1. gas-phase dissociative ionization e⁻ + TeMePh → TePh + CH3⁺ + 2 e⁻: PBE0-D3(BJ)//ωB97X-D3(BJ) (remark: not checked against measurements) thermochemical threshold energy at 0 K 12.12 eV
2. near-interfacial V_Si center in an Al<sub>2</sub>O<sub>3</sub>-on-Si(001) stack, Al<sub>2</sub>O<sub>3</sub>/Si(001) interface 1 at the upper face of the Si, 4.6 Å deep in Si, site with Si coordination number 4: HSE06 hybrid DFT (remark: one site in one model; this method missed its lab check) isotropic Si-29 hyperfine coupling of the atom with the most spin (charge state -1) -425.8 MHz
3. 4H-SiC in P63mc, Ga on Si's site next to interstitial O, 4H polytype, charge 0, spin 1/2, on the quasi-cubic site of Si, about Cs symmetry, nucleus: Ga with 3 C at 1.94 to 1.96 Å and 1 O at 2.01 Å, part of the defect, 2.45 Å from the atom with the most spin: HSE06 hybrid DFT (remark: rough, as it's sensitive to the k-mesh; the isotropic part lacks core polarization) isotropic ⁶⁹Ga hyperfine coupling a -32.4 MHz, axial ⁶⁹Ga hyperfine coupling b (A∥ = a + 2b) 4.24 MHz
4. rutile SnO<sub>2</sub> in P4<sub>2</sub>/mnm, #136, Ta<sub>Sn</sub>–Zn<sub>Sn</sub> complex, ground-state structure at each charge state q: HSE06 hybrid DFT (remark: not checked against measurements) lowest principal value of the elastic dipole (positive if it expands the crystal) (charge -1, Fermi level at the valence band top) -2.3 eV, middle principal value of the elastic dipole (positive if it expands the crystal) (charge -1, Fermi level at the valence band top) -1.3 eV, highest principal value of the elastic dipole (positive if it expands the crystal) (charge -1, Fermi level at the valence band top) 1.9 eV
5. bare tetragonal SrTiO3(001), SrO-ended, recoil ejection of Sr from the surface, kick along the outward normal to the Sr atom, which has 8 Sr-O bonds to the surface and lies 0.19 Å below the highest atom, 1.21 nm² cell at 0 K: PBEsol on r2SCAN geometries (remark: not checked against measurements) frozen-atom removal energy (to take neutral Sr far away with every atom frozen) 10.41 eV
6. amorphous phase of In-Ga-Zn-O with 2:1:3 cation stoichiometry, O atom (bonded to 1 In and 3 Zn at 1.96 to 2.30 Å), non-defective cell, melt-quench realization 4: r2SCAN with semicore states (remark: such values missed their lab check; a learned potential made the glass) quadrupole coupling C_Q of ¹⁷O 3.07 MHz
7. Er-substituted SrZrO<sub>3</sub> perovskite (2 Er replacing Zr, 1 O vacancy, 8-f.u. cell), unstressed, most stable arrangement identified, Pm space group, pseudo-cubic notation with a ≤ b ≤ c: DFT-LDA (remark: not checked against measurements) lattice constant a 4.060 Å, lattice constant b 4.086 Å, lattice constant c 4.095 Å, volume per formula unit 67.91 Å³, mean bond angle at the anions that join octahedra 152.7 degrees, largest deviation of a cell angle from 90° 0.7 degrees
8. amorphous phase of In-Ga-Zn-O with 2:3:1 cation stoichiometry, O atom (bonded to 3 In and 1 Zn; 2.65 Å from the defect) at an O vacancy holding one H (charge -1; as H on metal; the missing O was bonded to 3 In and 1 Ga; nearest metals Ga at 2.0 Å, In at 2.3 Å, In at 2.3 Å, In at 2.4 Å and Ga at 2.8 Å): LAK on r2SCAN geometries (remark: such values missed their lab check; a learned potential made the glass; it may ionize in a larger cell; metals trap two of the electrons, and in HSE06 such forms are almost never as stable as charge +1; includes a lasting rearrangement of the glass) quadrupole coupling C_Q of ¹⁷O -3.61 MHz
9. galena (PbS) in Fm-3m, interstitial N: HSE06 hybrid DFT distance from the N atom to its nearest neighbour, S (charge +1) 1.57 Å, distance from the N atom to its nearest neighbour, S (charge 0) 1.63 Å, distance from the N atom to its nearest neighbour, S (charge -1) 1.69 Å
10. diamond-cubic Ge in Fd-3m, Al on Ge's site next to interstitial Li, at the measured lattice, charge 0, C3v symmetry: HSE06 hybrid DFT bond length Li-Al (at the defect, 64-site cell, one k-point) 2.519 Å, mean distance from Al to 4 Ge neighbours (for the defect's Al, 64-site cell, one k-point) 2.466 Å
11. theta-Al<sub>2</sub>O<sub>3</sub>, N<sub>O</sub>–V<sub>Al</sub> complex, charge -1, spin 1/2, on the Al site with 4 O at a mean 1.77 Å and the O site with 3 Al at a mean 1.79 Å, about C1 symmetry, nucleus: N with 1 O at 1.35 Å and 2 Al at 1.89 to 2.02 Å, part of the defect and with the most spin: r2SCAN on HSE06 geometries (remark: this charge is never the stable one) quadrupole coupling eQVzz/h of ¹⁴N -5.91 MHz, net spin on the atom (in its Voronoi cell) 0.585 electrons
12. SiH3N(CH3)2 adsorbed on Si-terminated Mo3Si(110) precovered with 3.7 N(CH3)2 per nm², 1.35 nm² cell: optB88-vdW//rev-vdW-DF2 (remark: the same calculation in rev-vdW-DF2 missed its lab check on clean surfaces; the layer rearranges into a higher form than its reference, and a lower one may exist; the search may have missed a lower arrangement of the layer) adsorption energy (negative if bound) -1.37 eV, change in adsorption energy from the clean surface (positive if weaker) 0.73 eV
13. TaB2 in P6/mmm, interstitial O, most stable site, O next to 2 B, O taken from O2 gas: r2SCAN+rVV10 on rescaled r2SCAN geometries (remark: not checked against measurements; the real crystal is probably full of vacancies, unlike this ideal one) solution energy (without zero-point energy) 1.42 eV, solution energy (with zero-point energy from r2SCAN) 1.50 eV
14. amorphous InZnO_x (In/Zn = 1/1), O atom (bonded to 2 In and 2 Zn; 3.84 Å from the defect) (the higher in coupling of 2 such) at an O vacancy holding two H (charge +2; as one H on metal and a hydroxyl; the missing O was bonded to 3 In; nearest metals In at 1.9 Å, In at 2.3 Å, In at 2.7 Å, Zn at 3.3 Å and Zn at 3.4 Å): r2SCAN meta-GGA (remark: such values missed their lab check; a learned potential made the glass; includes a lasting rearrangement of the glass) quadrupole coupling C_Q of ¹⁷O 2.93 MHz, field-gradient asymmetry η 0.60
15. p(2×1)-O/Mo(110) (0.5 ML, threefold hollow), C atom (in C11H19O2; bonded to O and 2 C; one of 2 alike) of reacted 2,2,6,6-tetramethyl-3,5-heptanedione (enol) (split into C11H19O2 (on Mo) and H (on O)), adsorbed at a surface density of 0.55 × 10¹⁴ per cm²: r2SCAN on r2SCAN+rVV10 geometries (remark: other products may be lower) Bader charge of C (ground state) 0.67 e, Bader charge of C (with the core hole, counting its charge) -0.47 e, adsorbate's gain of Bader electrons with the core hole (which overstates the charge transfer) 1.06
16. α-quartz SiO<sub>2</sub>(0001) hydroxylated with 9.7 geminal silanols per nm², one impact of a neutral 50 eV Ar atom, incident along the normal, aimed at a point 0.1 Å from the highest Si atom, on a line that passes 1.36 Å from O at the top and 1.42 Å from O 0.2 Å below the top, slab at 0 K, depths below the host's highest atom, negative above it: r2SCAN molecular dynamics (remark: the total energy wasn't well conserved; one trajectory, not a mean) kinetic energy of the projectile (at 36 fs) 1.26 eV, kinetic energy of the projectile (at 59.4 fs) 1.59 eV, kinetic energy of the projectile (at 82 fs) 1.55 eV, kinetic energy of the projectile (at 104.8 fs) 1.56 eV, kinetic energy of the projectile (at 127.7 fs) 1.58 eV, kinetic energy of the projectile (at 149.6 fs) 1.59 eV